First-principles data

Compound; Space group; System; Theory; Remark; Result
WGeSi; I4mm; -; PBE; -; E_form 0.0 eV/atom
WZ InP; -; lead incorporated on the indium sublattice, 1/18 substitution; rev-vdW-DF2; doubtful: it includes the strain energy of another functional's geometry; substitution energy 1.3 eV
Ti₆AlSiC₄; P6̄m2; neutral interstitial hydrogen atom, supercell of 48 atoms; r2SCAN; -; density of states N(E) averaged over approximately EF ± 0.4 eV 0.299 states/eV per atom
Mg₃Cd₃S₃Te₂Se; P31m; -; LDA; doubtful: it includes the strain energy of another functional's geometry; MgCdSTe–MgCdSSe mixing energy (P3m1 endmembers as reference) -1.716 meV atom⁻¹
Fe₃CoPd₄Ni₄; Pmm2; manganese incorporated on the iron sublattice (next to 4 Co, 4 Ni and 4 Pd), x_Mn = 8.33%; PBEsol; -; "a-axis length 3.630 Å; unit-cell parameter b 3.636 Å; lattice constant c 11.10 Å; mean distance between the dopant and its 12 nearest neighbours 2.583 Å; ΔV_atom/V_atom 0.317 %"
NbSn₂Se₆; C2/m; 2D slab, 2 layers thick; LDA; -; vacuum work function 5.7 eV
Ti₃Ta₃C₄N₂; P4mm; -; LDA; -; density of states N(E) averaged over approximately EF ± 0.4 eV 0.358 states/eV per atom
TaSiC₂; P3m1; nitrogen incorporated on the carbon sublattice (next to 3 Si and 1 Ta), 1/18 substitution; PBE; doubtful; density of states N(E) averaged over approximately EF ± 0.4 eV 0.398 states/eV per atom
ordered GaP₀.₈Sb₀.₂; I4̄m2; (1 0 0)-oriented surface, thickness t = 7.9 Å; PBEsol; -; conduction band minimum below the vacuum level 4.2 eV
GeCSi₆; Cm; -; GFN1-xTB (tight binding); -; cell volume per atom 19 Å3/atom
WTiO₄; Cmmm; (0 1 0)-oriented surface, thickness t = 6.9 Å; PET-MAD-S 1.6 (machine-learned potential); -; specific surface energy 0.9 J/m2
ordered In₀.₅Ga₀.₂₅Al₀.₂₅N; Cm; -; PBEsol; -; average distance from In to its 4 nearest neighbors 2.118 Å